First-principles data

intermetallic Hf2AuAl (#139) was studied in HSE06 (remark: doubtful: it includes the strain energy of another functional's geometry), where its formation energy equals -0.41 eV/atom. KAgO2 (C2/c) was studied in PBEsol, where its volume equals 19.5 Å³/atom. Y3GaO6 (Cmc21) (at 10 GPa) was studied in mBJ, where its onset of strong absorption (10 per μm) equals 6.700 eV, its reflectance at 589 nm equals 9.236 %, its refractive index at 589 nm equals 1.873, its extinction coefficient at 589 nm equals 0.000, its refractive index at 193 nm equals 2.388 and its extinction coefficient at 193 nm equals 0.066. Within r2SCAN, Ti2Si2O7 (#12) (+2.25% uniaxial strain along [010], other dimensions held) (remark: doubtful: it relaxed to a cell whose proportions differ from the given one's by over 8%) is found to have a magnetic moment of 0.18 μB/atom.